PBEsol gives orthorhombic Mg₇Pt₂Au₂ (Imm2, #44) an electronic DOS in a window of about ±0.4 eV centered on the Fermi energy of 0.324 states/eV per atom.
r²SCAN+D3(BJ)+SOC predicts that the monoclinic ZrTiNbN₃ (010) surface (C2/c, #15) (14.0 Å thick film) has a work function Φ of 2.85 eV.
SG4 gives a neutral Al vacancy in HfTi4Al2C3 (R-3m) (40-atom cell) an electronic DOS in a window of about ±0.4 eV centered on the Fermi energy of 0.426 states/eV per atom.
PBEsol gives the point defect Hᵢ× in trigonal Sr₃Si₅ (P31m, #157) (supercell size: 24 atoms) an electronic DOS in a window of about ±0.4 eV centered on the Fermi energy of 0.318 states/eV per atom.
optPBE-vdW gives Ag2SnGeSi2P6 (P1) an electronic DOS in a window of about ±0.4 eV centered on the Fermi energy of 0.138 states/eV per atom.
r2SCAN predicts that the orthorhombic CsGaH₄ (100) surface (Pnma, #62) (4.9 Å thick film) has an E_vac − E_CBM of 0.91 eV.
HSE06 gives the point defect Sb_Cu in tetragonal Mg₄CuO₅ (I4/mmm, #139) (1 in every 5 substituted) a total magnetization of the cell of 1 μ_B and a largest local magnetic moment (spin contribution) of 0.194 μ_B.
HSE06 predicts that triclinic Be₂SnSiSb₃As (P1, #1) has a directional harmonic mean hole mass ⟨1/mh*⟩⁻¹ of 0.170 m_e and a formation energy referenced to the I4̄ phases of Be₂SnSiAs₄ and Be₂SnSiSb₄ of 16.96 meV atom⁻¹.